Simulation summary

[r²SCAN] low-density amorphous structure of InGaZnO4 at 5.24 grams per cubic centimetre, O atom (bonded to 3 In and 1 Zn; 3.63 Å from the defect) at interstitial H (charge +1; as a hydroxyl; nearest metals Zn at 2.6 Å, Zn at 2.6 Å, In at 2.8 Å, In at 2.9 Å and Ga at 3.2 Å) (remark: not checked against measurements; a learned potential made the glass; without the cell's charged background, about 0.2 eV higher per unit of positive charge; with the core hole its sign may differ): O 1s binding energy shift without final-state effects, relative to the O average in the defect-free film = -0.17 eV, O 1s BE shift (initial state only, same atom, defective minus pristine) = 0.02 eV